formula	space group	case	theory	remark	result
V4CrMn3	P4/mmm	(110) surface, 4.0 Å film	HSE06	-	density of states within about 0.2 eV of the Fermi level 0.812 states/eV per atom
AuSn2	C2/c	Al substituting for Sn, 1 in 16	TM	doubtful: it includes the strain energy of another functional's geometry	substitution energy 0.4 eV
Ti<sub>2</sub>AgCu<sub>3</sub>	P3m1	(11-20) surface, t<sub>film</sub> = 5.4 Å	r²SCAN	-	calculated band gap 0.0 eV
CaAuBi	R-3m	neutral Bi vacancy, 24-atom cell, from the pure elements	r²SCAN	-	formation energy 1.6 eV
Cr3Pd7	C2/m	(010) surface, 7.7 Å film	r²SCAN	not the ground state	surface energy 1.7 J/m2
Sr<sub>2</sub>Ti<sub>2</sub>Bi<sub>2</sub>OF<sub>2</sub>	I4/mmm	(100) surface, t<sub>film</sub> = 4.1 Å	r2SCAN+SOC	-	surface energy 0.8 J/m2
MnAl	I4<sub>1</sub>/amd	-	GGA-PBEsol	-	net magnetic moment 1.3 μB/atom
CrAl	P4/nmm	neutral Al vacancy, 32-atom cell, Al-rich	MACE-MPA-0 (machine-learned potential)	-	formation energy 1.6 eV